Calculated properties

crystal	symmetry	theory	volume [Å³ per atom]
KZnBi	P4/nmm	DFT-PBEsol	29.7